Calculated properties

* α-cristobalite SiO$_{2}$(101) slab with a surface Cl density of 4.9 atoms/nm², C atom (in CH3AlCl; bonded to 3 H and Al) of reacted AlMe2Cl (split into CH3AlCl2 (with Cl from the slab, on Cl) and CH3 (on Si)), adsorbed at a surface density of 0.61 × 10¹⁴ per cm²: r²SCAN ΔSCF on r²SCAN+rVV10 geometries (remark: not checked against measurements; other products may be lower) C 1s photoelectron binding-energy shift ΔE$_{b}$, taking C bonded to 3 H and Al in gaseous AlCl(CH3)2 as zero -0.80 eV, initial-state C 1s CLS vs. C bonded to 3 H and Al in gas-phase AlMe2Cl -0.03 eV, final-state part of the C 1s binding-energy shift vs. C bonded to 3 H and Al in gas-phase AlMe2Cl -0.77 eV
* bare monoclinic HfO2(001), C atom (bonded to 2 H and C, and to Hf of the surface) of intact adsorbed C2H4, coverage 0.95 per nm²: HSE06 ΔSCF on r²SCAN+rVV10 geometries (remark: not checked against measurements; the surface is metastable, as it has a lower form; a bond of the surface opens) C 1s BE shift (reference: C attached to C and 2 H in C$_{2}$H$_{4}$ vapor) -2.07 eV